Al5InTi6 (Immm, No. 71) by r²SCAN -> elastic constant (C11) 181 GPa, elastic constant (C12) 73.3 GPa, elastic constant (C13) 87.9 GPa, elastic constant (C22) 178 GPa, elastic constant (C23) 69.6 GPa, elastic constant (C33) 176 GPa
tachyhydrite (CaMg2Cl6·12H2O) by r2SCAN+rVV10 -> elastic constant (C11) 30.4 GPa, elastic constant (C12) 23.2 GPa, elastic constant (C13) 9.1 GPa, elastic constant (C33) 16.7 GPa, elastic constant (C44) 3.7 GPa, elastic constant (C14) 0.3 GPa
YSiTe3 (P-31m) by r2SCAN+rVV10 -> elastic constant (C11) 66.5 GPa, elastic constant (C12) 16.2 GPa, elastic constant (C13) 8.6 GPa, elastic constant (C33) 26.6 GPa, elastic constant (C44) 8.6 GPa, elastic constant (C15) 3.6 GPa
ZnRhSc2 (Pmma, No. 51) by r²SCAN -> elastic constant (C44) 60.4 GPa, elastic constant (C55) 35.7 GPa, elastic constant (C66) 66.0 GPa
AuPd2Sr8 (C2/m, No. 12) by r²SCAN -> elastic constant (C46) 2.8 GPa
Cu4TiS4 (I-42m) by r²SCAN -> elastic constant (C11) 136 GPa, elastic constant (C12) 55.9 GPa, elastic constant (C13) 62.9 GPa, elastic constant (C33) 117 GPa, elastic constant (C44) 40.4 GPa, elastic constant (C66) 52.2 GPa
cattierite (CoS2) by r²SCAN -> elastic constant (C11) 185 GPa, elastic constant (C12) 82.1 GPa, elastic constant (C44) 77.7 GPa
Ho2O6S (C2/c, No. 15) by r²SCAN -> elastic constant (C44) 86.8 GPa, elastic constant (C55) 48.1 GPa, elastic constant (C66) 45.2 GPa, elastic constant (C15) -13.0 GPa, elastic constant (C25) 14.7 GPa, elastic constant (C35) 4.9 GPa
CaLaGe2 (Amm2) by r²SCAN -> elastic constant (C11) 113 GPa, elastic constant (C12) 40.1 GPa, elastic constant (C13) 22.1 GPa, elastic constant (C22) 113 GPa, elastic constant (C23) 37.8 GPa, elastic constant (C33) 115 GPa
Nb4Ba4O11 (Cmmm, No. 65) by r²SCAN -> elastic constant (C11) 340 GPa, elastic constant (C12) 87.0 GPa, elastic constant (C13) 113 GPa, elastic constant (C22) 232 GPa, elastic constant (C23) 83.9 GPa, elastic constant (C33) 338 GPa
Cu2HgSiSe3S (Cm) by r²SCAN -> elastic constant (C46) -0.7 GPa
Sr2AgGeSi2 (Fmmm) by r²SCAN -> elastic constant (C44) 34.0 GPa, elastic constant (C55) 56.6 GPa, elastic constant (C66) 32.8 GPa
Rh3HfSc2 (Cmmm, No. 65) by r²SCAN -> elastic constant (C44) 60.0 GPa, elastic constant (C55) 59.5 GPa, elastic constant (C66) 7.3 GPa
Ni4VP16 (C2/c, No. 15) by r²SCAN -> elastic constant (C44) 82.9 GPa, elastic constant (C55) 98.9 GPa, elastic constant (C66) 92.1 GPa, elastic constant (C15) 7.2 GPa, elastic constant (C25) -6.2 GPa, elastic constant (C35) -0.2 GPa
AlFe3Zr2 (R-3m, No. 166) by r²SCAN -> elastic constant (C11) 250 GPa, elastic constant (C12) 88.3 GPa, elastic constant (C13) 64.5 GPa, elastic constant (C33) 240 GPa, elastic constant (C44) 59.0 GPa, elastic constant (C14) 0.4 GPa
C14H12N2O4Pb (P-1, No. 2) by r2SCAN+rVV10 -> elastic constant (C44) 10.5 GPa, elastic constant (C55) 3.9 GPa, elastic constant (C66) 3.4 GPa, elastic constant (C14) -1.1 GPa, elastic constant (C15) -1.0 GPa, elastic constant (C16) -0.6 GPa